PtTe (space group R-3m), Mg_Pt center, 3.85% Mg-doped / TASK (remark: doubtful: the k-mesh, or the interpolation on it, may be too coarse) / near-Fermi-level density of states (DOS, window half-width ≈ 0.4 eV): 0.416 states/eV per atom
AlTi2 (space group P-62m), V_Al^0 center, supercell size: 36 atoms / r2SCAN+D3(BJ) / near-Fermi-level density of states (DOS, window half-width ≈ 0.4 eV): 0.840 states/eV per atom
fcc Ir (space group Fm-3m), Ag substituting for Ir, 1.85% Ag / DFT-PBEsol / near-Fermi-level density of states (DOS, window half-width ≈ 0.4 eV): 0.918 states/eV per atom
Ti4Ir3 (space group P-1), neutral Ti vacancy (site 5 of 5), 28-atom cell / DFT-r2SCAN / near-Fermi-level density of states (DOS, window half-width ≈ 0.4 eV): 0.795 states/eV per atom
Cu3RuZn4 (space group P4/mmm), Ag_Zn center, 1-in-16 replacement / r2SCAN+SOC / near-Fermi-level density of states (DOS, window half-width ≈ 0.4 eV): 0.336 states/eV per atom
HfTa2Si2 (space group P4/mbm) / DFT-PBEsol / near-Fermi-level density of states (DOS, window half-width ≈ 0.4 eV): 0.296 states/eV per atom
ScCoP (space group P31m), neutral Co-on-Sc antisite, 27-atom cell / rMS-RPBEl / near-Fermi-level density of states (DOS, window half-width ≈ 0.4 eV): 0.351 states/eV per atom / spin polarisation of the electronic states near the Fermi level: -25.33 % / total magnetization of the cell: 12.64 μB / highest spin moment of any atom: 1.718 μB
ZrCoSi (space group Pnma), Ge substituting for Si, 12.5% Ge / DFT-HSE06 / near-Fermi-level density of states (DOS, window half-width ≈ 0.4 eV): 0.457 states/eV per atom
InPt9Zn2 (space group P4/mmm), V_Pt^0 center (site 2 of 4), supercell size: 24 atoms / DFT-r2SCAN / near-Fermi-level density of states (DOS, window half-width ≈ 0.4 eV): 0.713 states/eV per atom
D024 Pd3Ti, Nb_Ti center (site 1 of 2), 1-in-12 replacement / DFT-r2SCAN / near-Fermi-level density of states (DOS, window half-width ≈ 0.4 eV): 0.504 states/eV per atom
Gd3Pd3CdSn2 (space group Amm2) / DFT-HSE06 / near-Fermi-level density of states (DOS, window half-width ≈ 0.4 eV): 0.456 states/eV per atom / spin polarisation of the electronic states near the Fermi level: -4.25 % / highest spin moment of any atom: 7.187 μB
As3SiTi2 (space group P-4m2), Hf_Ti center, 1-in-8 replacement / HSE12s / near-Fermi-level density of states (DOS, window half-width ≈ 0.4 eV): 0.270 states/eV per atom